DFT results

InGaZnO₄ (IGZO) in P2/m, complex formed by Li at the Zn position and W at the In position (Li(Zn)–W(In)), Ga and Zn ordered in rows, charge 0, spin 1, on the In site with 6 O at a mean 2.19 Å, about C1 symmetry, nucleus: Zn with 4 O at 1.96 to 2.03 Å, 3.55 Å from the atom with the most spin; DD-PBE0 on HSE06 geometries (remark: sensitive to the k-mesh; the isotropic part lacks core polarization); ⁶⁷Zn Fermi contact parameter a: 3.09 MHz; ⁶⁷Zn anisotropic hyperfine constant b (A∥ = a + 2b): 0.18 MHz
wurtzite zinc(II) oxide in P6₃mc, complex formed by Ag at the Zn position and a H interstitial defect (Ag(Zn)–Hᵢ), charge +1, spin 1/2, about Cs symmetry, nucleus: Zn with 4 O at 1.96 to 2.01 Å, 3.76 Å from the atom with the most spin; r2SCAN on HSE06 geometries (remark: sensitive to the k-mesh; the isotropic part lacks core polarization); ⁶⁷Zn Fermi contact parameter a: -5.79 MHz; ⁶⁷Zn anisotropic hyperfine constant b (A∥ = a + 2b): 1.51 MHz
diamond cubic Si in Fd-3m, Zn on Si's site next to interstitial Li, charge 0, spin 1/2, about C1 symmetry, nucleus: Zn with 4 Si at 2.31 to 2.50 Å and 1 Li at 2.38 Å, part of the defect, 2.5 Å from the atom with the most spin; hybrid DFT (HSE06) (remark: probably depends on the cell's size; the isotropic part lacks core polarization); ⁶⁷Zn Fermi contact parameter a: -11.8 MHz; ⁶⁷Zn anisotropic hyperfine constant b (A∥ = a + 2b): 7.55 MHz
alpha-Al2O3 in R-3c, Zn on Al's site next to a vacancy of Al, charge -2, spin 1, about C1 symmetry, nucleus: Zn with 6 O at 1.93 to 2.20 Å, part of the defect, 3.75 Å from the atom with the most spin; hybrid DFT (HSE06) (remark: the isotropic part lacks core polarization); ⁶⁷Zn Fermi contact parameter a: -11.9 MHz; ⁶⁷Zn anisotropic hyperfine constant b (A∥ = a + 2b): 1.95 MHz
rutile stannic oxide in P4₂/mnm, complex formed by Ta at the Sn position and Zn at the Sn position (Ta(Sn)–Zn(Sn)), charge 0, spin 1/2, about Cs symmetry, nucleus: Zn with 5 O at 2.01 to 2.27 Å, part of the defect, 2.27 Å from the atom with the most spin; PBEsol on HSE06 geometries (remark: the isotropic part lacks core polarization); ⁶⁷Zn Fermi contact parameter a: -7.09 MHz; ⁶⁷Zn anisotropic hyperfine constant b (A∥ = a + 2b): -0.10 MHz
bixbyite In2O3 in Ia-3, Sn on In's site next to Zn on In's site, charge +1, spin 1/2, on the In site with 6 O at a mean 2.19 Å and the In site with 6 O at a mean 2.19 Å, about C1 symmetry, nucleus: Zn with 4 O at 2.01 to 2.15 Å, part of the defect, 2.63 Å from the atom with the most spin; r2SCAN on HSE06 geometries (remark: a lower, rearranged state exists; the isotropic part lacks core polarization); ⁶⁷Zn Fermi contact parameter a: -19.3 MHz; ⁶⁷Zn anisotropic hyperfine constant b (A∥ = a + 2b): 2.15 MHz
β-gallium(III) oxide in C2/m, complex formed by N at the O position and Zn at the Ga position (N(O)–Zn(Ga)), charge +2, spin 1, on the Ga site with 4 O at a mean 1.84 Å and the O site with 3 Ga at a mean 1.91 Å, about C1 symmetry, nucleus: Zn with 3 O at 1.85 to 1.91 Å and 1 N at 2.20 Å, part of the defect, 2.2 Å from the atom with the most spin; hybrid DFT (HSE06) (remark: the ground state is unsure; the isotropic part lacks core polarization); ⁶⁷Zn Fermi contact parameter a: -6.01 MHz; ⁶⁷Zn anisotropic hyperfine constant b (A∥ = a + 2b): 2.79 MHz